Calculated properties

Compound & Space group & System & Functional & Remark & Result \\
\hline
aluminum arsenide & F$\bar{4}$3m & interstitial Cu at the As core of the 30° Shockley partial, Burgers vector 1/6⟨112⟩, line along ⟨110⟩, glide plane (111), core structure: glide set, with its core atoms paired along the line, one defect per 16.1 Å of line & DFT-r2SCAN & this method missed its lab check in Si; includes the potential of a charged line, which depends on the cell & defect–dislocation binding energy at E$_F$ = E$_V$ + 0.69 eV, positive for attraction 0.91 eV; defect–dislocation binding energy at E$_F$ = E$_V$ + 1.05 eV, positive for attraction 1.63 eV \\
4H-silicon carbide & - & oxygen–scandium defect pair (O$_{\mathrm{i}}$–Sc$_{\mathrm{Si}}$), 4H polytype, charge 0, spin 1/2, on the quasi-cubic site of Si, about Cs symmetry, nucleus: Si with 4 C at 1.83 to 1.88 Å, 1.83 Å from the atom with the most spin, mean of 2 alike & r2SCAN on HSE06 geometries & - & local spin population from Voronoi analysis 0.001 electrons \\
SiO$_2$ film on the Si(110) substrate & - & O atom (bonded to 2 Si at 1.61 to 1.65 Å with an angle of 145°; 4.0 Å from the defect's centre; 0.4 Å into the amorphous SiO2 from the interface) at interstitial O (charge 0; 2.0 Å into the Si from the interface) in a stack & PBEsol ΔSCF on HSE06 geometries & atoms' shifts narrowly missed their lab check; one small model of the interface & O 1s core-level shift relative to the same atom in the defect-free structure 0.08 eV; initial-state component of the O 1s CLS vs. the same atom in the defect-free cell 0.05 eV; final-state contribution to the O 1s core-level shift relative to the same atom without the defect 0.03 eV \\
α-cristobalite SiO$_2$(101) surface with 4.9 single silanol groups per nm² & - & band of the Si-O stretch of OH bonded to Si and Y (one mode per cell) at the reacting site after the step Y-O-H* + HfCl4 → Y-O-HfCl3* + HCl (earlier: YCp3 binds at O-H and loses Cp as CpH, then H2O replaces the grafted group's Cp with OH, releasing CpH (twice)), simulation cell of 1.6 nm² & rev-vdW-DF2 & one OH had gained or lost an atom beforehand, which the equation doesn't show; the product may have lower forms & mean length of the bonds involved in the stretch 1.658 Å \\